Within r²SCAN ΔSCF on r²SCAN+rVV10 geometries, an N atom (in C12H29N3Ta; bonded to 2 C and Ta) of the adsorbed product of the step O-H* + Ta(NtBu)(NEt2)3 → O-Ta(NtBu)(NEt2)2* + HNEt2 on monoclinic HfO2(001) hydroxylated to 7.6 bridged OH groups/nm² (θ = 0.95 nm⁻²) (remark: not checked against measurements; the product may have lower forms) is found to have a shift in N 1s binding energy relative to N bonded to 2 C and Ta in gaseous TBTDET of -0.27 eV, an initial-state part of the N 1s shift (relative to N bonded to 2 C and Ta in gaseous Ta(NtBu)(NEt2)3) of 0.67 eV and a final-state (screening) part of the N 1s shift (relative to N bonded to 2 C and Ta in gaseous Ta(NtBu)(NEt2)3) of -0.94 eV.
An isolated [0001] nanowire with a diameter of 0.44 nm, made of Ti (space group P6_3/mmc, no. 194) (periodic cell containing 4 atoms) was studied in r²SCAN (remark: a lower magnetic state may have been missed; magnetic here, unlike the bulk, perhaps spuriously; another spin state competes), where its largest local magnetic moment on any atom equals 0.64 μB, its minimum local magnetic moment (negative if antiparallel to the largest) equals 0.01 μB and its net total of the atom-resolved magnetic moments (4-atom cell) equals 1.93 μB.
The band of the twist of CH2 bonded to C and N (mixed with the wag of CH2 bonded to two C; the higher in wavenumber of 2 such; one mode per cell) at the reacting site after the step O-H* + SiMe3(NC4H8) → O-SiMe2(NC4H8)* + CH4 on α-cristobalite SiO2(101) with 4.9 single silanols per nm² (1.6 nm² cell) was studied in GGA-PBEsol (remark: not checked against measurements; the product may have lower forms; rough, from few k-points), where its sum of the two in-plane components of the infrared intensity per cell equals 1.7 km/mol.
Within PBEsol ΔSCF on r²SCAN+rVV10 geometries, a Si atom (bonded to 2 N and 2 C) of intact adsorbed SiMe2(NMe2)2 on pristine Cu(100) (θ = 0.99 nm⁻²) (remark: not checked against measurements; the hole is probably overscreened in this small cell) is found to have a core-level Si 2p3/2 binding-energy shift (relative to Si bonded to 2 N and 2 C in gaseous SiMe2(NMe2)2, after adding the adsorbate-free surface's work function) of 0.60 eV.
The reaction Ta-N + H2S → Ta-SH + H-N of one molecule with one Ta-N bond in vitreous Ta3N5 (at one 1.94 Å Ta–N bond chosen for a low-energy product, with the attacked Ta bonded to 5 N and the leaving N bonded to 3 Ta at 100° and 102° to the bond, in the product) was studied in r²SCAN+rVV10 (remark: a learned potential made the glass; other bonds change too; the molecule falls apart with no barrier; the attacked bond doesn't fully break), where its internuclear distance r between the attacked tantalum and the leaving nitrogen equals 2.06 Å, its d(Ta–S) between the attacked atom and the S from the molecule equals 3.10 Å, its distance between the S of the molecule and the transferred H equals 3.15 Å and its distance d(N–H) between the leaving and transferred atoms equals 1.02 Å.
An F atom (in CF; bonded to C) of reacted CF2 (split into CF (on W) and F (on W)) on pristine W(110) (θ = 0.88 nm⁻²) was studied in r²SCAN+rVV10 (remark: other products may be lower), where its bonded F–C distance equals 1.36 Å and its vertical position with respect to the top non-H surface atom prior to adsorption equals 2.6 Å.
Within r²SCAN+rVV10, the reaction Si-N + HBr → Si-Br + H-N of one molecule with one Si-N bond in amorphous Si28B24N54C8H10 cell representing SiBCN with 8 at.% H (at one 1.66 Å bond picked as typical, with the attacked Si bonded to 3 N and 1 C, and the leaving N to 1 B and 1 Si at an angle of 144° to the bond) (remark: the glass is a bond-switching model; other bonds change too; this glass's gap and easiest reactions may be those of defects; the molecule splits at another bond first; the attacked bond doesn't fully break) is found to have a ZPE(products) − ZPE(free reactant molecule) − ZPE(empty glass) of 0.19 eV.
Within HSE06 on r²SCAN+rVV10 geometries, (Ca, Sn)-codoped AlN in the rocksalt structure (4.17% and 4.17% of cation sites, respectively) (zero pressure, one Al44Ca2Sn2N48 SQS) (remark: not checked against measurements) is found to have a VBM relative to wurtzite, aligned at the anions of 0.49 eV and a CBM offset from the wurtzite phase with alignment at the anions of 0.84 eV.
Within LC-ωPBE-D3(BJ)/SMD//B3LYP-D4, the aqueous cleavage of the Si-Si bond of SiF2-Si on an edge of a ten-atom cage cut from silicon and capped with H, as on a (100) face (a cluster model of silicon) by OH⁻ with N(CH3)4⁺ (3 further explicit waters, etchant at 1 mol/L, its parts already together, associative path) (remark: this method missed its lab check; the change with temperature is unreliable; rough, as its top isn't a saddle) is found to have a lg(k/s⁻¹) per bond from Eyring theory at 80 °C and c(preassociated etchant) = 1 mol/L of 5.7.
The (F_O + F_O) complex in wurtzite BeO (space group P6_3mc, no. 186) (charge 0, atom: Be with 1 F at 1.53 Å, 2 O at 1.63 to 1.68 Å and 1 Be at 2.16 Å, 1.4 Å from the defect) was studied in HSE06 ΔSCF on r²SCAN geometries (remark: such values missed their lab check, which had only other elements), where its Be 1s XPS chemical shift relative to the defect-free host equals -0.88 eV.
Within rev-vdW-DF2//r²SCAN+rVV10, Ir(100) + 10.2 Cl/nm² (adsorbed on the bare surface) (cell area 1.18 nm²) (remark: r2SCAN+rVV10 missed its lab check on level shifts) is found to have a Φ of 5.77 eV and a work function change relative to the unmodified surface of -0.03 eV.
Within harmonic transition-state theory on rev-vdW-DF2, SiH2I2* → SiHI2* + H* on Si-terminated RhSi(011) (MnP type, b < a < c) with 8.8 Cl nm⁻² preadsorbed (A = 1.58 nm²) (remark: this method missed its lab check on clean surfaces' barriers; no saddle, and the path may rise further) is found to have a log10 of the rate constant of the forward reaction in s⁻¹ at 200 °C of 7.9, a log10 of the rate constant of the forward reaction in s⁻¹ at 300 °C of 8.8, a log10 of the rate constant of the forward reaction in s⁻¹ at 400 °C of 9.5 and a common logarithm of the rate constant of the back reaction in s⁻¹ per site, at 300 °C and unit coverages of 0.5.
Within ωB97M-V/SMD//B3LYP-D4, the first transition state in the aqueous cleavage of the Si-O bond of Si(OSiH3)F2-OSiH3 (a cluster model of SiO2) by HF2⁻ (4 further explicit waters, etchant at 1 mol/L, associative path; at this point: Si-F forms) is found to have a Si–O(leaving group) Wiberg bond index of 0.75, an IAO charge on the central Si atom of 2.03 e, an IAO charge on the leaving O of -1.01 e and a Wiberg bond order of the Si–F bond being formed of 0.16.
The (Ta_Zr + Sc_Zr) complex in m-ZrO2 (most favourable atomic arrangement for each defect charge) was studied in DD-r²SCAN (remark: not checked against measurements), where its Ω_rel at q = 0 equals -4.5 Å^3, its strain derivative of the formation energy in charge state 0 under tensile biaxial strain in the (001) plane equals 97 meV/% and its formation energy change per unit tensile strain under [100] uniaxial stress, defect charge 0 equals 24 meV/%.
Within HSE06 ΔSCF on r²SCAN+rVV10 geometries, a surface Ga atom (bonded to 3 O, and to 2 F of the adsorbate; 0.1 Å above the adsorbate-free surface's top heavy atom) beside reacted MoF6 (split into F4Mo (on Ga and O) and 2 × F (on Ga)) on bare (010) β-Ga2O3 (θ = 0.73 nm⁻²) (remark: its lab check passed, but had no case like this; the surface is metastable, as it has a lower form; its calibration, in a metal, may not carry over; other products may be lower) is found to have a Ga 2p3/2 binding energy (referenced to the vacuum level of the adsorbate-free surface, calibrated to one measured line) of 1124.25 eV.
An In atom (bonded to 5 O; 2.48 Å from the defect) at an O vacancy (charge 0; the missing O was bonded to 1 In, 1 Ga and 1 Zn; nearest metals Zn at 1.5 Å, Ga at 1.7 Å, In at 2.5 Å, In at 3.1 Å and Ga at 3.4 Å) in amorphous In-Ga-Zn oxide (In:Ga:Zn = 3:2:1) was studied in HSE06 on r²SCAN geometries (remark: such values missed their lab check, which had only other elements; a learned potential made the glass), where its C_Q (e²qQ/h) of ¹¹⁵In equals 212 MHz.
MoO2(acac)2 adsorbed on Mo(110) precovered with 14.3 Zn per nm² (1.75 nm² cell, acac: acetylacetonate) was studied in r²SCAN+rVV10//rev-vdW-DF2 (remark: the same calculation in rev-vdW-DF2 missed its lab check on clean surfaces), where its adsorption energy, with more negative values meaning stronger binding equals -2.38 eV.
a near-interface Si dangling-bond defect backed by one Si and two O in SiO2 on Si(110) (1.4 Å into the amorphous SiO2 from interface 1, total charge 0, reaction: among the atoms of Si• + H2S, a step that breaks S-H and forms Si-H) was studied in RPBE (remark: one path at one site in one model; a more direct path may be much lower; the reactants have a lower arrangement; not checked against measurements), where its forward reaction barrier equals 0.17 eV.
Within r²SCAN, ZnO (P63mc) with Lu on 1.39% of the Zn sites (5.9×10²⁰ cm⁻³) (periodic array of neutral dopants, at the undoped r2SCAN lattice, no spin-orbit coupling) (remark: the same calculation in HSE06 missed its lab check) is found to have a conductivity effective mass along c (pristine host, rigid-band model, same electron density) of 0.385 mₑ and an optical mass tensor component normal to c for undoped host bands rigidly filled to the same electron density of 0.401 mₑ.
O-covered NiAl(110) at a coverage of 8.7 O atoms/nm², starting from the clean surface (cell area 0.92 nm²) was studied in RPBE//r²SCAN+rVV10 (remark: a rebuilt layer, which a real surface needn't reach; r2SCAN+rVV10 missed its lab check on level shifts), where its work function change relative to the unmodified surface equals 0.64 eV.
Within TASK, a near-interfacial silicon vacancy in a SiO2/Si0.75Ge0.25 heterostructure ((110) orientation, Si0.75Ge0.25 strained in plane to match silicon) (8.7 Å from the interface 1 plane, in Si0.75Ge0.25, coordinated to 4 Si) (remark: one site in one model; one charge is only metastable; the defect moves or rebonds away from this site; a nearby site is lower; a lower state of another sort isn't counted; its rebonding leaves an atom further out short of a bond; not converged with the cell's size; the same calculation in HSE06 missed its lab check) is found to have an energy of the -2/-3 transition level relative to the valence-band edge of Si0.75Ge0.25 of 0.90 eV.
Within PBEsol on r²SCAN+rVV10 geometries, a ferroelectric Pca2_1 ZrO2(111) film sandwiched between Ru(0001) electrodes under short-circuit conditions (6 cation planes thick, hcp Ru strained to fit the film, abrupt single-domain model, polarization counted from cubic fluorite, with 1/2 O added for each outermost cation at its top interface, polarized toward the top interface) (remark: not checked against measurements; includes any change in the interface's reconstruction) is found to have an energy of the oxidized interface relative to the stoichiometric one (uncorrected, referenced to O2 at 0 K) of -3.07 eV per O added.
a single Al adatom at an A-type step on Al(111) with Cu in every other edge site was studied in r²SCAN+rVV10 (remark: this method missed its lab check on metal adatoms; the added element's arrangement is assumed), where its E_ad at the lower side of the step edge (isolated-atom reference, negative = stable) equals -3.628 eV.
Within transition-state theory on r²SCAN+rVV10, the reaction Si-H + CH3OH → Si-OCH3 + H2 of one molecule with one Si-H bond in amorphous SiC:H with a hydrogen content of 42 at.% (simulation cell Si40C44H60) (at one 1.5 Å bond picked for a low transition state and for a low product, with the attacked Si bonded to 1 H and 3 C, and the leaving H to 1 Si) (remark: not checked against measurements; the glass is a bond-switching model; no tunnelling or back reaction) is found to have a base-10 logarithm of the ZPE-inclusive rate prefactor in s⁻¹ at 25 °C of 14.8, a log₁₀ k (k in s⁻¹, from the reactant complex, 400 °C) of 1.7, a common logarithm of the rate per bond in s⁻¹ at sorption equilibrium with 1 bar of gas at 400 °C of -5.7, a base-10 logarithm of the ZPE-inclusive rate prefactor in s⁻¹ at 400 °C of 13.6, a log₁₀ k (k in s⁻¹, from the reactant complex, 900 °C) of 6.4 and a common logarithm of the rate per bond in s⁻¹ at sorption equilibrium with 1 bar of gas at 900 °C of -1.2.
one N atom adsorbed on the bare (0001) surface of α-Al2O3 was studied in GGA-PBEsol (remark: not checked against measurements), where its adsorption energy relative to the free atom (negative = bound) equals -1.437 eV.
C on Hf's site near the interface of monoclinic HfO2(001) on amorphous SiO2 (m-HfO2, 0.4 Å from interface 2, 7×O coordination) was studied in HSE (remark: one site in one model; a metastable level; includes a wider rearrangement of the stack; involves a charge at which the stack's own anions bond to each other; this method missed its lab check), where its +2/+1 transition energy with respect to the valence-band top of monoclinic HfO2 equals 1.14 eV, its (+2/+1) charge transition level below the CBM of monoclinic HfO2 equals 4.54 eV, its E_t − E_v (+2/+1), a-SiO2 equals 1.75 eV and its CTL (+2/+1) depth below the a-SiO2 CBM equals 5.72 eV.
anatase TiO2:Si (I41/amd) with Si_Ti on 1.56% of Ti sites, 4.6×10²⁰ cm⁻³ (periodic neutral impurities, r2SCAN lattice of the undoped host, spin-orbit coupling neglected) was studied in r²SCAN (remark: not checked against measurements), where its conduction band velocity normalized to the undoped band's at the level one electron per dopant would reach (corrected for the dopant array's band folding) equals 0.98, its unfolded conduction band (CB) weight at the Fermi level for an electron density equal to the dopant density equals 98 %, its site-projected CB weight on Si (at the filling level for 1 electron/dopant) equals 0.0 % and its contribution of the replaced host atom to the conduction band before doping, at the Fermi level for one electron per dopant equals 1.5 %.
the reaction Ni(tmeda)Cl2(g) + 2/3 NH3(g) → Ni(s) + tmeda(g) + 1/3 N2(g) + 2 HCl(g) (tmeda: tetramethylethylenediamine) was studied in rev-vdW-DF2 (remark: this method missed its lab check, putting depositions too far uphill), where its electronic energy of reaction equals 1.21 eV, its reaction free energy ΔG(T = 200 °C, p_i = 1 bar for each gas) equals -0.35 eV, its reaction free energy ΔG(T = 300 °C, p_i = 1 bar for each gas) equals -0.61 eV and its reaction free energy ΔG(T = 400 °C, p_i = 1 bar for each gas) equals -0.88 eV.
Within PBEsol on r²SCAN geometries, an extra Ni atom in organosilicate glass (SiCOH) with CH2 as a quarter of its bridges (mean over cells' lowest sites) (remark: not checked against measurements; the glass is a bond-switching model; inside a band) is found to have a transition level ε(2+/1+) measured from the VBM of -0.12 eV.
The band of the Si-H stretch of SiH bonded to Ge and two Si (one mode per cell) beside the reacting site before the step SiH2Cl2(g) → SiH2Cl* + Cl* (at two bonded surface atoms (bare Ge and bare Ge)) on otherwise H-covered Si(110) (1.3 nm² cell) was studied in r²SCAN+rVV10 (remark: not checked against measurements), where its I_IR per cell (E ⊥ surface) equals 5.1 km/mol.
Within binary-encounter-Bethe (BEB) theory on G0W0 levels//ωB97X-D3(BJ), gaseous GaMe2(OAc) (name: (acetato)dimethylgallium) (remark: not checked against measurements) is found to have an electron-impact total ionization cross section (TICS) at 100 eV of 16.9 Å², an electron-impact total ionization cross section (TICS) at 200 eV of 14.0 Å², an electron-impact total ionization cross section (TICS) at 500 eV of 8.66 Å² and an electron-impact total ionization cross section (TICS) at 1000 eV of 5.40 Å².
a Ge vacancy defect near the (001) Ge/SiO2 interface (2.0 Å into Ge from interface 1, 4-fold Ge-coordinated site) was studied in TASK (remark: one site in one model; a metastable level in HSE06; not converged with the cell's size; the same calculation in HSE06 missed its lab check), where its thermodynamic charge-state transition energy (-1/-2) from the top of the germanium valence band equals 0.15 eV.